DFT results

calcium silver germanide (CaAg6Ge2) [P4/mmm, #123] (+2% biaxial strain parallel to (001), zero out-of-plane strain) was studied in r2SCAN, where its average nearest-neighbour interatomic distance equals 2.740 Å, its smallest first-neighbour distance of silver equals 2.651 Å and its distance from Ag to its farthest first-shell neighbor equals 3.310 Å.

platinum indium germanide (Pt5InGe) [P4/mmm, #123] (+1.5% biaxial strain parallel to (001), zero out-of-plane strain) was studied in r2SCAN, where its average nearest-neighbour interatomic distance equals 2.634 Å, its smallest first-neighbour distance of indium equals 2.865 Å and its distance from In to its farthest first-shell neighbor equals 2.886 Å.

Within r2SCAN, the Sc-Co-Cu-Ga compound Sc4CoCu2Ga [R-3m, #166] (+2.4% biaxial strain parallel to (10-10), zero out-of-plane strain) is found to have an average nearest-neighbour interatomic distance of 2.755 Å, a smallest first-neighbour distance of gallium of 2.871 Å and a distance from Ga to its farthest first-shell neighbor of 3.283 Å.

Within r2SCAN, niobium ruthenium silicide (NbRuSi) [P-62m, #189] (at the lattice parameters of HfRuSi) is found to have an average nearest-neighbour interatomic distance of 2.558 Å and a mean distance d_avg of the 11 nearest atoms from the Nb site of 2.857 Å.

Within PBEsol, the In-Ca-Bi compound In4CaBi2 [C2/m, #12] (at the lattice parameters of Li4CaBi2) is found to have an average nearest-neighbour interatomic distance of 2.958 Å and a mean distance between the In site and its first-shell neighbors of 3.109 Å.

Co2Ti3Al3 [Pmmm] (on the lattice of Co2Cu3Al3) was studied in PBEsol, where its average nearest-neighbour interatomic distance equals 2.454 Å and its mean distance d_avg of the 14 nearest atoms from the Ti site equals 2.665 Å.

Within r2SCAN, TiB2 [P6/mmm] (on the lattice of InB2) is found to have an average nearest-neighbour interatomic distance of 2.124 Å and a mean distance d_avg of the 12 nearest atoms from the Ti site of 2.760 Å.

ZrAl3-type MnPd3 (-4.5% biaxial strain parallel to (001), zero out-of-plane strain) was studied in r2SCAN, where its average nearest-neighbour interatomic distance equals 2.645 Å, its smallest first-neighbour distance of manganese equals 2.645 Å and its distance from Mn to its farthest first-shell neighbor equals 2.717 Å.